Calculated properties

Q: What does HSE06 hybrid DFT give for orthorhombic Fr2NiH2F2 (space group Fmmm, no. 69)?
A: The enthalpy of mixing ΔH_mix from the I4/mmm end members Fr2NiH4 and Fr2NiF4 is 24.65 meV atom⁻¹.

Task: estimate the GGA-PBEsol result for orthorhombic Fr2NiHF3 (space group Fmm2, no. 42).
Answer: enthalpy of mixing ΔH_mix from the I4/mmm end members Fr2NiH4 and Fr2NiF4 -28.02 meV atom⁻¹